Calculated properties

According to GGA-PBE, Sc2InGaO6 [R3] (remark: doubtful) has a hole mass (harmonic mean over directions) of 1.496 m_e.
At the r2SCAN+rVV10 level, HfSSe [P3m1] shows an energy of formation of -1.72 eV per atom.